DFT results

Compound	Symmetry	Theory	V/N [Å^3/atom]
In₇P₄Sb₃	R3m, no. 160	PET-OMAD-S (machine-learned potential)	29.1